[r2SCAN] MgFe2O4 (magnesium iron oxide) in R3m, element: Li: mean binding energy of Li in the voids = 1.94 eV per atom, mean voltage on filling with Li = 1.94 V, swelling on filling with Li = -0.3 %
[PBE] Be2SiC2 in P4_2/nmc: density = 2.81 g/cm³, cohesive energy = 5.59 eV/atom
[r2SCAN] LuCuGe in P63mc: energy of formation = -0.7 eV/atom
[r2SCAN+U+rVV10] MnAs2O6 in P-31m: net moment = 0.0 μB/atom
[PBE] natisite-type VLi2SiO5: energy of formation = -2.5 eV/atom
[HSEsol] Na3AuS2 (sodium gold sulfide) in R-3c: net moment = 0.0 μB/atom
[r2SCAN+U] Be2MoF6 in Amm2: density = 2.39 g/cm³, energy above competing phases = 131 meV/atom
[r2SCAN] SrZnCl4 (strontium zinc chloride) in I4_1/a: volume = 25 Å³/atom
[PBE] Lu2AlSi2 in Immm: energy of formation = -0.7 eV/atom
[r2SCAN] Cs-Cu-Bi compound Cs5CuBi2 in R-3m: energy of formation = -0.4 eV/atom
[RPBE] Ba3Y2UO9 in P63/mmc, compare: mixture: volume in RPBE = 17.93 Å³ per atom, formation energy in RPBE = -3.005 eV per atom
[a learned potential, on a structure that the potential relaxed and DFT didn't] Sc-In compound Sc5In3 in R-3m: volume by a learned potential, on a structure that it relaxed and DFT didn't = 22.63 Å³ per atom, formation energy by a learned potential, on a structure that it relaxed and DFT didn't = -0.388 eV per atom, energy above rivals by a learned potential, on a structure that it relaxed and DFT didn't = 68 meV per atom